Calculated properties

Calculations on Sc3In2N5 in I4/mmm with MGGAC yield a CBM effective mass of 0.36 m0.
With AM05, we obtain for Sr2PbO4 in P21/m a CBM effective mass of 0.51 m0.
Calculations on HfZrPtSe6 in P3m1 (-1% biaxial strain in the (0001) plane) with rev-vdW-DF2 yield a mean atomic volume of 24.0 Å^3/atom.
Calculations on α-KrF2 in I4/mmm (at 8 GPa) with HSE06+BSE yield a binding energy E_b of the lowest-energy direct exciton of 3.529 eV and a lowest bright exciton energy of 2.823 eV.
Calculations on Ga5AlAs4Sb2 in P3m1 with revTPSS (remark: doubtful: it includes the strain energy of another functional's geometry) yield a formation energy of -0.21 eV per atom.
Calculations on NaSnAs in P3m1 with HSE06 yield a K_0 of 29 GPa.
Calculations on Ti5MoAu2 in P-4m2 with LDA yield a formation energy of -0.39 eV per atom.
Calculations on LaYNiCu in Amm2 with r2SCAN yield a N(E) within ~0.2 eV of E_F of 0.808 states/eV per atom, a Drude ħω_p (rms average over x, y and z) of 3.675 eV and a (ρλ)_avg over directions of 14.28 10⁻¹⁶ Ω m².
Calculations on KRhSe2 in P-3m1 with OFR2 yield a directional harmonic mean hole mass ⟨1/m_h*⟩⁻¹ of 1.386 m0.
With r2SCAN, we obtain for ZnN6 in C2 a calculated band-gap energy of 3.97 eV.
Calculations on cadmoselite (CdSe) (+2% isotropic strain within the (10-10) plane) with PBEsol (remark: without LO-TO splitting) yield an ω_max(Γ) of 176 cm-1.
Calculations on D022 MoNi3 in I4/mmm with r2SCAN yield a N(E) within ~0.2 eV of E_F of 0.714 states/eV per atom, an average band velocity magnitude at E_F of 3.228 10⁵ m/s, a Drude ħω_p (rms average over x, y and z) of 4.551 eV, an intraband plasma energy for polarisation parallel to the basal plane of 5.277 eV, an ω_p ∥ c of 2.540 eV and a (ρλ)_avg over directions of 8.735 10⁻¹⁶ Ω m².